Computed values

Within DFT (r2SCAN), P_O in alpha-quartz silica (spin state with total moment 1 μB for defect charge +4 and 0 μB for defect charge +3, metastable form of the defect at charge +4) (remark: it has rearranged away from the named sites; one charge is never the lowest (negative U); an unsure charge correction; one charge would lose its carrier to a band) is found to have a mass-weighted structural difference ΔQ = (Σ m_i ΔR_i²)^½ between charge states +4 and +3 of 13.03 amu^½ Å and a largest single-atom relaxation between charge states +4 and +3 of 1.13 Å.
Within DD-PBE0 on r2SCAN+rVV10 geometries, a rock-salt MgO supercell with 2 of its 16 Mg atoms replaced by Be ((111) thin film clamped to the NbN substrate lattice, modeled by one SQS in space group P1) (remark: not checked against measurements) is found to have a calculated band gap of 6.68 eV.
ML MoS2 atop polar ML α-In2Se3 (√7×√7 on 2×2 cells, rotated by 19°, the polar layer strained to fit, as the polar layer's dipole switches from away from MoS2 to toward it) was studied in HSE06 on r2SCAN+rVV10 geometries (remark: not checked against measurements), where its change in conduction band offset (MoS2 CBM minus polar-layer CBM) equals -1.253 eV and its change in the mean on-site electrostatic potential of MoS2 referenced to that of the polar layer equals 1.235 V.
Within r2SCAN+rVV10, ferroelectric orthorhombic (Pca2_1) Hf0.5Zr0.5O2(111) sandwiched between short-circuited Pt(111) electrodes (6 cation planes thick, ordered alloy, fcc Pt strained to fit the film, abrupt single-domain model, polarization counted from cubic fluorite, polarized from bottom to top, with one O vacancy just above cation plane 1 from the bottom (by its place in the cubic fluorite), on a site that is fourfold in the bulk, one per 45 Å², neutral cell, planes counted from the interface that the polarization points away from) (remark: not checked against measurements; an electrode reconstructed) is found to have a ΔE_band relative to E_F at cation plane no. 1 (defective − defect-free) of -0.01 eV, a ΔE_band relative to E_F at cation plane no. 2 (defective − defect-free) of -0.25 eV, a ΔE_band relative to E_F at cation plane no. 3 (defective − defect-free) of -0.19 eV, a ΔE_band relative to E_F at cation plane no. 4 (defective − defect-free) of -0.13 eV, a ΔE_band relative to E_F at cation plane no. 5 (defective − defect-free) of -0.10 eV and a ΔE_band relative to E_F at cation plane no. 6 (defective − defect-free) of -0.07 eV.